Calculated properties

Formula  System  Theory  Remark  Result
low-density non-crystalline InGaZnO₄ (mass density 5.53 g/cm³)  H atom (neighbours Zn at 1.66 Å (which has 3 O), Zn at 1.68 Å (3 O); nearest O at 2.67 and 2.83 Å) at an O vacancy holding one H (charge +1; as H on metal; the missing O was bonded to 1 In and 2 Zn; nearest metals Zn at 1.5 Å, Zn at 1.6 Å, In at 2.5 Å, Ga at 2.9 Å and Zn at 3.4 Å)  r²SCAN  such values missed their lab check, which had only other elements; a learned potential made the glass  ²H quadrupolar coupling constant (C_Q) 0.058 MHz; EFG tensor asymmetry 0.58
amorphous SiO₂ with 4.1×10¹⁴ OH/cm²  reaction O-H* + Hf(MeCp)2Me2 → O-Hf(MeCp)2Me* + CH4 (Hf(MeCp)2Me2 = dimethylbis(methylcyclopentadienyl)hafnium) at a full inhibitor layer of (dimethylamino)trimethylsilane (bound by SiMe3(NMe2) + H* → SiC3H9* + C2H7N; 2.8 per nm²), less one molecule per cell,, 1.45 nm² surface unit cell, gas-phase pressure of 10 Pa  transition-state theory on ωB97M-V//r2SCAN+rVV10  not checked against measurements; one patch of a glass that a learned potential made; the slab has a lower form; with estimated vibrations  log10(net TOF / s⁻¹) at 150 °C, without competing reactions -6.0; log10(net TOF / s⁻¹) at 250 °C, without competing reactions -5.3; log10(net TOF / s⁻¹) at 350 °C, without competing reactions -4.8
plasma-free ALD of Ru metal on Ru(0001) with the ethyl complex CpRu(CO)2(C2H5) and N₂O  doses: 10 Pa for 2 s then 100 Pa for 10 s, with 5 s purges  a mean-field microkinetic model on RPBE//rev-vdW-DF2 (worse than guessing on published processes)  this model missed its lab check; the model has no sink for the precursor's carbon, so any that stays limits growth; no growth of Ru, with solid C favoured; that may be false, as this functional puts deposition too far uphill; not yet steady  net Ru growth per cycle at 200 °C 0.015 atoms/nm²
monoclinic HfO₂  substitutional carbon on the oxygen site, ground-state structure at each charge state q  r²SCAN  the supercell may bias an open shell's anisotropy; not checked against measurements  slope of defect formation energy vs. (001) biaxial tensile strain, charge state +3, Fermi level at VBM -51 meV/%; strain sensitivity of the charged-state formation energy at the VBM, q = +3, uniaxial tensile stress along [100], signed per unit tensile strain 59 meV/%